First-principles data

Compound & Space group & Case & Functional & Surface energy [J/m2] \\
\hline
NbSiO4 & I41/amd & (110) surface & r2SCAN & 1.12 \\
BaB$_{2}$O$_{4}$(001) surface & Pbcn, No. 60 & - & r2SCAN+rVV10 & 0.39 \\